DFT results

Na2CdSiSe4 [I-42m]; N12; elastic constant C13 13.81 GPa; elastic constant C33 82.87 GPa; elastic constant C44 11.55 GPa; Poisson's ratio (Hill average) 0.302; longitudinal speed of sound in a polycrystal 3.196 km/s; transverse speed of sound in a polycrystal 1.702 km/s